Computed values

perovskite-structured SrHfO3, coherently strained (111) film, biaxial ε_∥ = -2%, P21/c symmetry; LDA (remark: not checked against measurements); energy cost of straining the stress-free cell: 49.3 meV per formula unit; average in-plane stress (tensile positive): -6.5 GPa
rutile TiO2 with 1 Mg for Ti and 1 O vacancy in 8 formula units, lowest arrangement found, (101) film clamped to the lattice of IrO2, space group P1; LDA (remark: not checked against measurements; for one orientation of the dopants); energy cost of straining the stress-free cell: 11.5 meV per formula unit; average in-plane stress (tensile positive): -3.8 GPa; in-plane strain imposed via the basal lattice parameter (positive = tensile): -2.74 %; c-parameter misfit strain imposed on the film plane (+ tensile, − compressive): 6.35 %
rutile TiO2 supercell (8 formula units) with 1 Al substituting for Ti and 1 F for O, lowest-energy config. found, (110) film, ε_biaxial = 0%, SG Cm; r²SCAN+rVV10 (remark: not checked against measurements); energy cost of straining the stress-free cell: 0.0 meV per formula unit; average in-plane stress (tensile positive): 0.0 GPa
perovskite-phase SrTiO3 with Hf occupying 1 of the Ti sites in 4 formula units, (001) layer biaxially strained by +1%, P1 space group; r²SCAN+rVV10 (remark: not checked against measurements; for one orientation of the dopants); energy cost of straining the stress-free cell: 18.6 meV per formula unit; average in-plane stress (tensile positive): 3.0 GPa
perovskite LaAlO3, (111) film at 0% biaxial strain, space group C2/c; PBEsol (remark: not checked against measurements); energy cost of straining the stress-free cell: 0.1 meV per formula unit; average in-plane stress (tensile positive): 0.3 GPa
SrTiO3 (perovskite, 4 f.u. cell, 1 La in place of Sr, 1 Al in place of Ti), lowest-energy configuration found, (001) film under +2% biaxial strain, space group P1; PBEsol (remark: not checked against measurements; for one orientation of the dopants); energy cost of straining the stress-free cell: 50.3 meV per formula unit; average in-plane stress (tensile positive): 5.7 GPa
perovskite-structured SrTiO3, coherently strained (110) film, biaxial ε_∥ = 0%, R3c symmetry; PBEsol (remark: not checked against measurements; its symmetry isn't settled); energy cost of straining the stress-free cell: 0.0 meV per formula unit; average in-plane stress (tensile positive): -0.1 GPa
anatase phase of TiO2, coherently strained (101) film, biaxial ε_∥ = -2%, C2/m symmetry; r²SCAN+rVV10 (remark: not checked against measurements); energy cost of straining the stress-free cell: 25.1 meV per formula unit; average in-plane stress (tensile positive): -6.0 GPa
perovskite-structured BaTiO3, coherently strained (001) film, biaxial ε_∥ = -3%, P4mm symmetry; LDA (remark: not checked against measurements); energy cost of straining the stress-free cell: 89.3 meV per formula unit; average in-plane stress (tensile positive): -8.9 GPa
rutile-structured TiO2, I-4 film, (001) orientation, epitaxially clamped to WO2; PBEsol (remark: not checked against measurements); energy cost of straining the stress-free cell: 168.2 meV per formula unit; average in-plane stress (tensile positive): 8.6 GPa; epitaxial strain (biaxial, positive if tensile): 6.46 %
perovskite-structured SrSnO3, coherently strained (001) film, biaxial ε_∥ = -1%, P21/m symmetry; LDA (remark: not checked against measurements); energy cost of straining the stress-free cell: 11.4 meV per formula unit; average in-plane stress (tensile positive): -2.9 GPa
anatase TiO2:Al (2 Al replacing Ti, 1 O vacancy, 8-formula-unit cell), lowest arrangement found, (001) film at 0% biaxial strain, space group P-1; PBEsol (remark: not checked against measurements; the anatase cell is partly reconstructed); energy cost of straining the stress-free cell: 0.0 meV per formula unit; average in-plane stress (tensile positive): 0.0 GPa
Hf-doped rutile TiO2 (1 Hf replacing Ti in 8 formula units), P1 structure, (101) film constrained to the SnO2 lattice; LDA (remark: not checked against measurements; for one orientation of the dopants); energy cost of straining the stress-free cell: 92.4 meV per formula unit; average in-plane stress (tensile positive): 10.6 GPa; in-plane strain imposed via the basal lattice parameter (positive = tensile): 3.01 %; c-parameter misfit strain imposed on the film plane (+ tensile, − compressive): 8.00 %
TiO2:Ga (rutile, 2 Ga_Ti + 1 V_O in 8 f.u.), lowest-energy configuration found, (001) film under -2% biaxial strain, space group P1; PBEsol (remark: not checked against measurements); energy cost of straining the stress-free cell: 23.6 meV per formula unit; average in-plane stress (tensile positive): -6.2 GPa
perovskite-phase SrTiO3 with Zr occupying 1 of the Ti sites in 4 formula units, (110) layer biaxially strained by +2%, P1 space group; LDA (remark: not checked against measurements; for one orientation of the dopants); energy cost of straining the stress-free cell: 38.8 meV per formula unit; average in-plane stress (tensile positive): 5.3 GPa
perovskite-phase SrTiO3 with Ba occupying 3 of the Sr sites in 4 formula units, lowest arrangement found, (001) film at -3% biaxial strain, space group P4mm; PBEsol (remark: not checked against measurements; for one orientation of the dopants); energy cost of straining the stress-free cell: 75.2 meV per formula unit; average in-plane stress (tensile positive): -7.4 GPa
perovskite-structured CaHfO3, coherently strained (001) film, biaxial ε_∥ = +1%, P21/m symmetry; PBEsol (remark: not checked against measurements); energy cost of straining the stress-free cell: 13.8 meV per formula unit; average in-plane stress (tensile positive): 3.4 GPa
perovskite-structured GdScO3, coherently strained (001) film, biaxial ε_∥ = +2%, P21/m symmetry; r²SCAN+rVV10 (remark: not checked against measurements); energy cost of straining the stress-free cell: 43.2 meV per formula unit; average in-plane stress (tensile positive): 5.6 GPa
Ruddlesden-Popper phase Sr2TiO4, (001) film clamped to the lattice of SrMoO3, space group Fmm2; r²SCAN+rVV10 (remark: not checked against measurements); energy cost of straining the stress-free cell: 75.6 meV per formula unit; average in-plane stress (tensile positive): 5.4 GPa; epitaxial strain (biaxial, positive if tensile): 2.19 %
perovskite-structured CaZrO3, coherently strained (111) film, biaxial ε_∥ = +2%, P21/c symmetry; LDA (remark: not checked against measurements); energy cost of straining the stress-free cell: 33.1 meV per formula unit; average in-plane stress (tensile positive): 4.1 GPa
Ruddlesden-Popper phase Sr5Ti4O13, (001) film clamped to the lattice of SrVO3, space group Ccce; PBEsol (remark: not checked against measurements); energy cost of straining the stress-free cell: 197.5 meV per formula unit; average in-plane stress (tensile positive): -6.0 GPa; epitaxial strain (biaxial, positive if tensile): -1.94 %
rutile TiO2 with 2 Y for Ti and 1 O vacancy in 8 formula units, lowest arrangement found, (001) film at +2% biaxial strain, space group Imm2; LDA (remark: not checked against measurements); energy cost of straining the stress-free cell: 21.0 meV per formula unit; average in-plane stress (tensile positive): 4.7 GPa
rutile TiO2 with 1 Hf for Ti in 8 formula units, (110) film at -2% biaxial strain, space group C2/m; r²SCAN+rVV10 (remark: not checked against measurements; for one orientation of the dopants); energy cost of straining the stress-free cell: 42.3 meV per formula unit; average in-plane stress (tensile positive): -11.7 GPa
Ruddlesden-Popper phase Ca2ZrO4, (001) film under +2% biaxial strain, Pbca; LDA (remark: not checked against measurements); energy cost of straining the stress-free cell: 68.4 meV per formula unit; average in-plane stress (tensile positive): 4.8 GPa